| crystal | symmetry | method | result |
|---|---|---|---|
| Ti2MoNi | P4/mmm, tetragonal | DFT (r2SCAN) | quadrupole coupling size (Mo) 3.21 MHz; highest NQR line (Mo) 0.964 MHz; field gradient Vzz (Ni) -3.11 ×10²¹ V/m²; field gradient's asymmetry (Ni) 0.00; quadrupole coupling size (Ni) 12.2 MHz; highest NQR line (Ni) 6.08 MHz |
| Mg16MoAl12 | R3m | DFT (r2SCAN) | volume 19 Å³ per atom |
| pucherite (BVO) | - | GW (G0W0@r2SCAN) | calculated least direct gap 4.10 eV; quasiparticle weight at valence top 0.75; quasiparticle weight at conduction bottom 0.74; calculated band gap with spin-orbit coupling 3.87 eV; calculated least direct gap with spin-orbit coupling 3.94 eV |
| Cu5Sc5O13 | P1, triclinic | r2SCAN shifted to the HSE06 gap | calculated onset above band gap 0.08 eV; onset of direct absorption at 10 per μm 0.95 eV; direct absorption at 589 nm 15 per μm; efficiency of an ideal solar cell 0.5 μm thick by direct absorption 25.2 % |